DFT results

Q: What does SevenNet-l3i5 (machine-learned potential) give for CsTlSnF6 [P3m1]?
A: The G$_{VRH}$ is 6.47 GPa, the VRH Young's modulus is 16.21 GPa, the c$_{11}$ is 28.10 GPa, the c$_{12}$ is 12.82 GPa, the c$_{13}$ is 6.01 GPa and the c$_{33}$ is 9.72 GPa.

Q: What does DFT-PBE give for rhombohedral Hf$_2$Zr$_2$C$_3$N [R3m, No. 160] ([0001] axis strained by +1.5%, remaining dimensions unchanged)?
A: The mean NN distance is 2.307 angstrom, the shortest Zr nearest-neighbour distance is 2.294 angstrom and the longest Zr bond length in the first coordination shell is 2.384 angstrom.

Task: estimate the SevenNet-0 (machine-learned potential) result for tetragonal lanthanum yttrium aluminum oxide LaYAl$_2$O$_6$ [I$\bar{4}$2m, No. 121] (ε_[100] = -1.6%, uniaxial).
Answer: volume per atom 10.7 Å³ per atom

Q: What does GW (G₀W₀@PBEsol) give for alpha-quartz-type CO$_2$?
A: The calculated minimum direct energy gap is 9.292 eV.

Q: What does PBE+D3(BJ) give for orthorhombic lanthanum germanide La$_3$Ge$_7$ [Cmmm, No. 65] (remark: doubtful: it includes the strain energy of another functional's geometry)?
A: The E$_f$ is -0.62 eV atom⁻¹.

Q: What does DFT-PBEsol give for alpha-quartz SiO$_2$ [P3$_2$21, No. 154] (ε_[0001] = +2.4%, uniaxial)?
A: The mean transverse normal strain is -0.068 %.

Task: estimate the SevenNet-l3i5 (machine-learned potential) result for cubic cadmium mercury vanadium oxide CdHgV$_4$O$_8$ [F$\bar{4}$3m, No. 216] (remark: not the ground state).
Answer: lowest zone-center optical phonon frequency (negative if imaginary) -42.10 cm⁻¹

Q: What does DFT-r2SCAN give for trigonal Ge$_2$SbInTe$_5$ [P3m1, No. 156] (-2.4% (0001) biaxial strain)?
A: The mean density of states in a window of roughly ±0.4 eV centred on E$_F$ is 0.253 states/eV per atom.